Simulation summary

r2SCAN+rVV10 gives RbPdPuTe₃ (space group P2₁/m) an electronic density of states at the Fermi level N(EF) of 0.40 per eV per atom.